DFT results

LaMnAl6 (space group No. 123), keeping the SrMnAl6 lattice
functional: PBEsol+DMFT
largest persistent d-electron local moment in the paramagnet: 2.352 μB
largest instantaneous d-electron local moment: 2.728 μB

WIr2Co (space group No. 123)
functional: PBEsol+DMFT
largest persistent d-electron local moment in the paramagnet: 0.249 μB
largest instantaneous d-electron local moment: 1.482 μB
quasiparticle mass enhancement 1/Z: 1.220

MoRu (space group No. 221)
functional: PBEsol+DMFT
largest persistent d-electron local moment in the paramagnet: 0.363 μB
largest instantaneous d-electron local moment: 1.824 μB
quasiparticle mass enhancement 1/Z: 1.351

CrPt6Tl (space group No. 123)
functional: PBEsol+DMFT
largest persistent d-electron local moment in the paramagnet: 3.170 μB
largest instantaneous d-electron local moment: 3.497 μB

Mn2PtPd (space group Pmmm)
functional: PBEsol+DMFT
remark: not the ground state
largest persistent d-electron local moment in the paramagnet: 3.930 μB
largest instantaneous d-electron local moment: 4.026 μB

MnRuCoGa (space group R3m), on the lattice of MnRuIrGa
functional: PBEsol+DMFT
largest persistent d-electron local moment in the paramagnet: 3.279 μB
largest instantaneous d-electron local moment: 3.508 μB

PdCo2PtGe2 (space group Amm2), at 4.5 GPa
functional: PBEsol+DMFT
largest persistent d-electron local moment in the paramagnet: 0.683 μB
largest instantaneous d-electron local moment: 1.519 μB
quasiparticle mass enhancement 1/Z: 2.254

Ca3PtPd8 (space group No. 166)
functional: PBEsol+DMFT
largest persistent d-electron local moment in the paramagnet: 0.049 μB
largest instantaneous d-electron local moment: 0.597 μB
quasiparticle mass enhancement 1/Z: 1.039

La2Fe2O3S2 (space group No. 139), uniaxial [110] strain of +2.4%
functional: PBEsol+DMFT
largest persistent d-electron local moment in the paramagnet: 3.790 μB
largest instantaneous d-electron local moment: 3.820 μB

Fe3InSn2 (space group No. 191), external pressure of 8 GPa
functional: PBEsol+DMFT
largest persistent d-electron local moment in the paramagnet: 1.388 μB
largest instantaneous d-electron local moment: 2.077 μB
quasiparticle mass enhancement 1/Z: 3.521

MnZn2InN (space group No. 123), keeping the MnCo2InN lattice
functional: PBEsol+DMFT
largest persistent d-electron local moment in the paramagnet: 1.819 μB
largest instantaneous d-electron local moment: 2.469 μB
quasiparticle mass enhancement 1/Z: 3.748

Ba2SrRuSe6 (space group No. 87)
functional: PBEsol+DMFT
largest persistent d-electron local moment in the paramagnet: 0.865 μB
largest instantaneous d-electron local moment: 1.577 μB
quasiparticle mass enhancement 1/Z: 1.903